Crystal, Symmetry, Method, Median energy of optical excitations [eV]
HgGeS, "P3m1, no. 156", rev-vdW-DF2, 3.125